DFT results

- Zr4Al5B3 (#187): PBEsol transverse speed of sound in a polycrystal 4.223 km/s, elastic Debye temperature 566.3 K
- InGaAl2Sb4 (#111): LDA transverse speed of sound in a polycrystal 2.383 km/s, elastic Debye temperature 254.7 K
- CsK4ClI4 (#71): MACE-MPA-0 (machine-learned potential) transverse speed of sound in a polycrystal 1.359 km/s, elastic Debye temperature 126.2 K
- LiHg2TlSe3S (Cm): PET-MAD-S 1.6 (machine-learned potential) transverse speed of sound in a polycrystal 1.435 km/s, elastic Debye temperature 158.7 K
- Ga4Sn2TeS (#82): PET-MAD-S 1.6 (machine-learned potential) transverse speed of sound in a polycrystal 2.091 km/s, elastic Debye temperature 229.3 K
- Sr2Ca2Cd2P2BiSb (#8): PBEsol transverse speed of sound in a polycrystal 2.185 km/s, elastic Debye temperature 238.5 K
- TaNbPt2 (#12): PET-OMAD-S (machine-learned potential) transverse speed of sound in a polycrystal 2.449 km/s, elastic Debye temperature 324.1 K
- Gd3RbK2S6 (#12): r2SCAN transverse speed of sound in a polycrystal 2.601 km/s, elastic Debye temperature 285.9 K
- C4Nb7Mo (#156): PET-MAD-S 1.6 (machine-learned potential) transverse speed of sound in a polycrystal 2.981 km/s, elastic Debye temperature 414.5 K
- CrCoNi3 (#8): MEAM (force field) transverse speed of sound in a polycrystal 2.961 km/s, elastic Debye temperature 442.8 K
- BaZn2O3 (#71): PBEsol transverse speed of sound in a polycrystal 2.849 km/s, elastic Debye temperature 402.8 K
- CdSnGeZnO4 (#6): PBEsol transverse speed of sound in a polycrystal 2.247 km/s, elastic Debye temperature 308.5 K
- Ga2Al2P3Sb (#35): GFN1-xTB (tight binding) transverse speed of sound in a polycrystal 2.971 km/s, elastic Debye temperature 347.9 K
- MgHgZnTe3 (#25): PBEsol transverse speed of sound in a polycrystal 1.621 km/s, elastic Debye temperature 170.9 K
- Al2HF5 (#5): r2SCAN transverse speed of sound in a polycrystal 4.631 km/s, elastic Debye temperature 685.1 K
- Mg2Cd2HgS5 (#44): PBEsol transverse speed of sound in a polycrystal 1.979 km/s, elastic Debye temperature 230.5 K